Computed values

According to vdW-DF-C09, SnCsH (P2₁/m) has a shear modulus (Hill average) of 6.28 GPa, a Young's modulus (Hill average) of 16.41 GPa, a Poisson's ratio (Hill average) of 0.306, a longitudinal speed of sound in a polycrystal of 2.256 km/s and a transverse speed of sound in a polycrystal of 1.192 km/s. At the HSE12s level, Cs2LiInCl6 (Fm-3m) (at 1 GPa) shows a calculated band gap of 4.59 eV. At the SevenNet-0 (machine-learned potential) level, Ta3Co2Rh3 (Cmmm) shows a bulk modulus of 210 GPa. According to r2SCAN, ScInZnSe3 (Cmcm) has a calculated band gap of 1.42 eV. According to rVV10, TlHSe (P-1) has a calculated band gap of 0.40 eV. At the HSE06 level, AlSrNaF₆ (P312) (remark: doubtful: two programs disagree under PBEsol) shows a calculated band gap of 9.12 eV. At the PBEsol level, Ge₄STe₃ (C2/m) shows a volume of 23.9 Å³ per atom. At the HSE06+D3 level, O (Cmcm) shows a volume of 12.4 Å³ per atom.